Compound, System, Theory, Remark, A_iso(²⁵Mg) [MHz], ²⁵Mg axial hyperfine parameter b (A∥ = a + 2b) [MHz]
MgO, "defect pair of F substituting for O and a Mg vacancy, charge 0, spin 1/2, about C4v symmetry, nucleus: Mg with 6 O at 2.01 to 2.23 Å, 2.23 Å from the atom with the most spin", HSE06, "HSE06, which gave the structure, may spread the hole too far; the isotropic part lacks core polarization", 5.56, -0.83